formula	case	functional	Si-Ga bond distance at the defect in the 64-site cell with one k-point [Å]
α-Ge	silicon–gallium complex (Si_{Ge}–Ga_{Ge}), at the measured lattice, charge -1, C3v symmetry	RPBE	2.379